Simulation summary

Compound	Space group	System	Functional	Remark	Result
3C-SiC	-	Al on the Si site, spin magnetic moments of 1 and 0 μB in charge states 0 and -1, respectively	DD-r2SCAN	such values missed their lab check	photon energy of vertical emission on electron capture at charge 0, if radiative 1.95 eV; vertical photoionization energy for hole emission from charge state 0 0.65 eV
beta-Ga2O3	C2/m	Fe–H complex (Fe(Ga)–H(i)), 6-fold O-coordinated Ga site, mean distance 2.00 Å, total magnetic moment 5 μB for q = +1 and 4 μB for q = 0, metastable configuration for q = +1	DD-r2SCAN	the host also self-traps holes; such values missed their lab check	vertical optical emission energy, defect to valence band, charge 0 before capture 2.78 eV; vertical photoionization energy for hole emission from charge state +1 4.90 eV